[DD-r2SCAN] α-Al2O3 [R-3c], Hf on Al's site next to a vacancy of Al, in its lowest form at each charge (remark: the supercell may bias an open shell's anisotropy; not checked against measurements): lowest principal elastic dipole moment at charge -1 and E_F = E_v (positive sign: defect expands the lattice) = 15.6 eV, middle of the three eigenvalues of the elastic dipole P, charge state q = -1, Fermi level pinned at the VBM, P > 0 for expansion = 21.8 eV, elastic dipole tensor, max. principal value (q = -1, E_F at VBM, > 0 for expansion) = 30.2 eV